First-principles data

gaseous GeMe2(CF3), name: dimethyl(trifluoromethyl)germanium
functional: G0W0@ωB97X-D3(BJ)//ωB97X-D3(BJ)
remark: not checked against measurements
ionization energy of occupied level 13, counted from the highest, degenerate levels grouped: 15.3 eV
ionization energy of occupied level 14, counted from the highest, degenerate levels grouped: 15.3 eV
ionization energy of occupied level 15, counted from the highest, degenerate levels grouped: 15.4 eV
ionization energy of occupied level 16, counted from the highest, degenerate levels grouped: 15.8 eV
ionization energy of occupied level 17, counted from the highest, degenerate levels grouped: 16.2 eV
ionization energy of occupied level 18, counted from the highest, degenerate levels grouped: 16.3 eV

hydrogenated silicon-rich silicon nitride (SRN, a-SiN:H, H atomic fraction 13%) represented by Si52N56H16, one NH3 molecule
functional: rev-vdW-DF2 on r²SCAN+rVV10 geometries
remark: not checked against measurements; the glass is a bond-switching model; for the intact gas, which may also react with the glass; in some cells the gas only turns or shifts at the saddle, or a lower path may be missing, or the gas reacts beyond the saddle, or one of the path's saddles is unconfirmed, so the barrier may be too low
median permeation barrier over 5 cells (highest point on the lowest-barrier path through the glass, relative to the free gas): 3.37 eV
median diffusion activation energy ED (5 cells, maximum along the most favourable pathway through the glass, measured from the most stable site): 3.84 eV

hexagonal GaN (P63mc) with Zr substituting for 2.78% of the Ga atoms (1.2×10²¹ cm⁻³), periodic array of neutral dopants, at the undoped r2SCAN lattice
functional: r2SCAN
remark: not checked against measurements
change in Fermi level penetration into the conduction band caused by the spin–orbit interaction (undoped host, rigid-band model, matched electron concentration): 0.000 eV

carbon diffusion along the (11-21)[1-100] symmetric tilt grain boundary in hexagonal close-packed ruthenium
functional: r2SCAN
remark: this method missed its lab check
interstitial C migration energy along [1-100]: 1.09 eV
interstitial C migration energy along [11-2-6]: 1.09 eV